First-principles data

Calculations on one He atom in amorphous SiO_x (x = 1.5) in a supercell of composition Si44O66 (at one cell's lowest site, centred 2.85 Å from the nearest atom of the undisturbed glass, closest contact He to O 2.87 Å) with rev-vdW-DF2 on r²SCAN+rVV10 geometries (remark: not checked against measurements; the glass is a bond-switching model) yield a solution energy (from the free gas, negative if bound) of -0.04 eV.
With r²SCAN+rVV10, we obtain for the reaction O-H* + O-Co(iPr-amd)* → (O)2Co* + HiPr-amd (later ligand exchange; following O-H* + Co(iPr-amd)2 → O-Co(iPr-amd)* + HiPr-amd; the grafted Co is bonded to one O of the surface; iPr-amd = N,N'-diisopropylacetamidinato) on amorphous SiO2 with 4.1 OH per nm² (1.45 nm² cell) (remark: not checked against measurements; may be largely strain; one patch of a glass that a learned potential made; the reference surface isn't in its lowest form) a desorption energy of the gaseous product of 2.31 eV.
With r²SCAN molecular dynamics, we obtain for the recoil ejection of Al(OH) from the surface of hydroxylated α-Al2O3(0001), with 5.1 terminal OH and 5.1 bridging OH per nm² (kick along the outward normal to the group Al(OH) as a whole, which has 3 Al-O bonds to the surface and whose Al lies 2.31 Å below the highest atom, 1.37 nm² cell at 0 K, one trajectory after a recoil of 14.98 eV) a magnetic moment within the Al(OH)'s atomic spheres (at 108.79 fs) of 0.09 μB.
Calculations on CH3* → CH2* + H* on NiSi(111), Ni/Si termination, 5.2 CH3 per nm² precoverage (1.16 nm² cell) with RPBE//rev-vdW-DF2 yield an activation barrier from the adsorbed reactant of 0.85 eV and an energy of the transition state less that on the clean surface, both relative to the gas of 0.72 eV.
With harmonic transition-state theory on r²SCAN+rVV10//rev-vdW-DF2, we obtain for the decomposition of adsorbed Ru(cyclo[CH2CHCHCHCHCH])(CO)3 to adsorbed Ru(CO)3 and adsorbed cyclo[CH2CHCHCHCHCH] on the Al/Ru termination of RuAl(110) (remark: the same calculation in rev-vdW-DF2 missed its lab check on barriers; a ligand is bound by another atom than usual; an earlier saddle may be higher; the slab's lower magnetic state isn't used) a log10 of the forward rate constant in s⁻¹ (200 °C) of 9.3, a log10 of the forward rate constant in s⁻¹ (300 °C) of 10.1 and a log10 of the forward rate constant in s⁻¹ (400 °C) of 10.7.
With r²SCAN ΔSCF, we obtain for the point defect Se_As in zincblende gallium arsenide in No. 216 (charge +1, atom: As with 4 Ga at 2.43 to 2.47 Å, 4.0 Å from the defect) (remark: such values missed their lab check; one k-point can split like atoms by about 0.3 eV) a core-level As 3d binding-energy shift (relative to the perfect crystal) of 0.28 eV, an initial-state part of the As 3d shift (relative to the perfect crystal) of 0.27 eV and a final-state (screening) part of the As 3d shift (relative to the perfect crystal) of 0.01 eV.
With RPBE//r²SCAN+rVV10, we obtain for the etch step Br2(g) → Br (on a further Ge) + Br (on the site's own Ge), with the surface's Ge-Ge and Ge-Ge parted, and Ge-H formed (the first reaction of Br2 near the Ge-Ge chain bond of (*Ge)(*GeH)2GeH) on (110) surface of germanium with every outermost atom terminated by a single hydrogen atom (1.36 nm² cell) (remark: r2SCAN+rVV10 missed its lab check on barriers; another bond may react more easily) an activation barrier (from the adsorbed state) of 0.67 eV, a transition-state energy (relative to the separated reactants) of 0.61 eV and a reverse barrier of 0.95 eV.
Calculations on an O atom (bonded to 4 In; 3.83 Å from the defect) at interstitial H (charge -1; as a hydroxyl; nearest metals Ga at 2.3 Å, In at 2.3 Å, In at 2.6 Å, In at 2.9 Å and Ga at 2.9 Å) in amorphous InGaZnO_x (In/Ga/Zn molar ratio 3/2/1) with r²SCAN (remark: not checked against measurements; a learned potential made the glass; it may ionize in a larger cell; metals trap two of the electrons, and in HSE06 such forms are almost never as stable as charge +1; without the cell's charged background, about 0.2 eV higher per unit of positive charge; with the core hole its sign may differ) yield an initial-state O 1s binding-energy shift (relative to its element's mean in the defect-free film) of -0.29 eV and an initial-state O 1s binding-energy shift (relative to the same atom without the defect) of -0.23 eV.
With DD-r²SCAN, we obtain for interstitial H next to interstitial H in β-Si3N4 in P63/m (net spin 1 μB at charge -1 and 0 μB at charge -2, in a metastable form at charge -2) (remark: one charge is never the lowest (negative U); a lower electronic state was found; the pair isn't bound at some charges; such values missed their lab check) a relaxation energy (charge -1, from the geometry of charge -2) of 2.12 eV, a Huang Rhys factor (charge -1, from the geometry of charge -2) of 41, an effective phonon energy (charge -1, along the -1/-2 configuration coordinate) of 49 meV, a relaxation energy (charge -2, from the geometry of charge -1) of 1.58 eV, a Huang Rhys factor (charge -2, from the geometry of charge -1) of 27 and an effective phonon energy (charge -2, along the -1/-2 configuration coordinate) of 54 meV.
Calculations on the band of the O-H stretch of OH bonded to two Hf (one mode per cell) at the reacting site before the step O-H* + HfCl4 → O-HfCl3* + HCl on amorphous HfO2 with 6.7 OH/nm² (1.2 nm² cell) with PBEsol (remark: such values missed their lab check in r2SCAN+rVV10; one small patch, and a learned potential made the glass) yield a harmonic wavenumber of 3693 cm-1.
Calculations on the reaction HfCp(NH)Cl2* → HfCpCl2* + NH* on Hf/N-terminated HfN(100) with rev-vdW-DF2 yield a Hf-N distance in the transition state (breaking bond) of 2.94 Å, a magnitude of the transition state's imaginary frequency (rigid slab) of 75 cm-1, a net Bader charge on the adsorbate in the transition state of -1.41 e and a zero-point correction to the forward barrier of -0.03 eV.
Calculations on a Zr atom (bonded to 6 O at 2.07 to 2.33 Å and 1 N at 2.35 Å; bonded to the added N; 3.0 Å into the monoclinic ZrO2(010) from the electrode's outer plane) at N on O's site (0.7 Å outside the electrode's outer plane) in a stack of (010)-oriented monoclinic ZrO2 between two (001)-oriented TiN electrodes with O added at an areal density of 5.5 nm⁻² with LAK ΔSCF on r²SCAN geometries (remark: atoms' shifts narrowly missed their lab check; one small model of the interface; includes a wider rearrangement of the stack; atoms move off their sites; without the defect, a final state screened by an electron from the metal, up to 1 eV under the poorly screened one; a final state screened by an electron from the metal, up to 1 eV under the poorly screened one) yield a core-level Zr 3d binding-energy shift (relative to the same atom without the defect) of 0.07 eV.
Calculations on the point defect Zn_Si in 4H-silicon carbide (on the hexagonal site of Si, net spin 2 μB at charge 0 and 1 μB at charge -1, in a metastable form at charge 0 and -1) with DD-r²SCAN (remark: the spin is unsure) yield a transition level above valence band (0/-1) of 0.87 eV and a transition level below conduction band (0/-1) of 2.64 eV.
Calculations on the cleavage of adsorbed H2O to adsorbed OH plus adsorbed H on Mo(110) precovered to 1.1 PhMe per nm² (1.75 nm² cell) with rev-vdW-DF2 (remark: this method missed its lab check on clean surfaces' barriers; any barrier to entering the layer is left out) yield an energy of the transition state relative to the gas-phase reactant of -0.24 eV.
With CCSD(T)//ωB97X-D3(BJ), we obtain for the gas-phase ion-pair formation e⁻ + NbF2Cl3 → NbF2Cl2⁺ + Cl⁻ + e⁻ (remark: not checked against measurements; some of this molecule's thresholds have a large triples correction) a thermochemical threshold energy at 0 K of 7.74 eV.
Calculations on an O atom (bonded to 3 Ga; 3.82 Å from the defect) (the lower in shift of 2 such) at an O vacancy holding two H (charge 0; as two H on metals; the missing O was bonded to 2 Ga and 1 Zn; nearest metals Ga at 1.8 Å, Ga at 2.4 Å, Zn at 2.6 Å, Ga at 3.0 Å and Ga at 3.6 Å) in amorphous InGaZnO_x (In/Ga/Zn molar ratio 1/4/1) with r²SCAN (remark: not checked against measurements; a learned potential made the glass; includes a lasting rearrangement of the glass; with the core hole its sign may differ) yield an initial-state O 1s binding-energy shift (relative to its element's mean in the defect-free film) of 0.51 eV and an initial-state O 1s binding-energy shift (relative to the same atom without the defect) of 0.57 eV.
Calculations on the reaction Cu(hfac)(cod)(g) + 11/2 O3(g) → Cu(s) + cod(g) + 5/4 CF4(g) + 15/4 CO2(g) + 11/2 O2(g) + HF(g) (cod: 1,5-cyclooctadiene, hfac: hexafluoroacetylacetonate) with r²SCAN+rVV10//rev-vdW-DF2 (remark: this method missed its lab check, putting depositions too far uphill) yield an electronic reaction energy of -22.23 eV, a reaction free energy with each gas at 1 bar (200 °C) of -26.47 eV, a reaction free energy with each gas at 1 bar (300 °C) of -27.35 eV and a reaction free energy with each gas at 1 bar (400 °C) of -28.20 eV.
Calculations on Al0.67Sc0.33N, layered hexagonal, buckling suppressed by constraint, cation-site dopants Ca (8.33%) and Ti (8.33%) (stress-free, one quasi-random Al24Sc16Ti4Ca4N48 cell) with LDA (remark: not checked against measurements) yield a lattice constant a of 3.475 Å and a lattice constant c of 4.300 Å.
With DD-PBE0 on HSE06 geometries, we obtain for the (Si_Zr–F_O) defect complex in monoclinic zirconia in No. 14 (charge 0, spin 1/2, on the O site with 4 Zr at a mean 2.21 Å, about C1 symmetry, nucleus: F with 3 Zr at 2.21 to 2.33 Å and 1 O at 2.48 Å, part of the defect, 2.76 Å from the atom with the most spin) (remark: this charge is never the stable one) an isotropic ¹⁹F hyperfine coupling a of 282 MHz, an axial ¹⁹F hyperfine coupling b (A∥ = a + 2b) of 31.7 MHz and a net spin on the atom (in its Voronoi cell) of 0.050 electrons.
Calculations on an added F atom (bonded to 2 Hf at 2.13 Å and 1 Pt at 2.24 Å; 1.9 Å into the monoclinic HfO2(010) from the electrode's outer plane) at interstitial F (1.9 Å into the monoclinic HfO2(010) from the electrode's outer plane) in a stack of monoclinic HfO2(010) film contacted on both sides by Pt(111) with r²SCAN ΔSCF (remark: atoms' shifts narrowly missed their lab check; one small model of the interface; the oxide's binding energies are probably too high) yield a core-level F 1s binding energy (from the Fermi level, calibrated to one measured line) of 684.78 eV.
Calculations on a Zn atom (bonded to 4 O; 3.25 Å from the defect) at an O vacancy holding two H (charge 0; as two H on metals; the missing O was bonded to 1 In and 3 Zn; nearest metals In at 2.0 Å, Zn at 2.1 Å, Zn at 2.1 Å, Zn at 2.3 Å and In at 3.3 Å) in In-Zn-O in the amorphous phase (In:Zn at. ratio 1:3) with HSE06 on r²SCAN geometries (remark: such values missed their lab check; a learned potential made the glass) yield a quadrupole coupling C_Q of ⁶⁷Zn of -13.2 MHz.
With harmonic transition-state theory on rev-vdW-DF2, we obtain for Al(CH3)3(ads) → Al(CH3)2(ads) + CH3(ads) on the Al-terminated (110) surface of Al3Ti at a N(CH3)2 precoverage of 3.6 nm⁻² (1.4 nm² cell) (remark: this method missed its lab check on clean surfaces' barriers; the layer rearranges into a higher form than its reference, and a lower one may exist; an adsorbed state may be short-lived; the barrier may be far too high, as the top wasn't joined to the reactant; no saddle, as the path falls straight to the products; further bonds break past the saddle) a log10 of the backward rate constant in s⁻¹ (300 °C, per site at unit coverages) of 3.3.
Calculations on SiH3Cl(ads) → SiH3(ads) + Cl(ads) on iPr-dad-precovered (0.6 nm⁻²) Co/Si-terminated CoSi(100) (1.56 nm² cell, iPr-dad: 1,4-diisopropyl-1,4-diazabutadiene) with optB88-vdW//rev-vdW-DF2 (remark: not checked against measurements; it may split as it lands) yield a reaction energy (each species adsorbed separately) of -0.14 eV.
Calculations on one F atom replacing one O atom in amorphous In-Ga-Zn oxide (In:Ga:Zn atomic ratio 2:1:3) (at an O site originally bonded to Zn at 1.98 Å, Zn at 2.08 Å, In at 2.17 Å, In at 2.22 Å) with DD-PBE0 (remark: a learned potential made the glass; not checked against measurements; one site in one model) yield a Fermi level, counted upwards from the conduction band minimum, at which the ion takes two electrons and parts into a neutral O vacancy and a distant ion (charge +1) of 0.69 eV.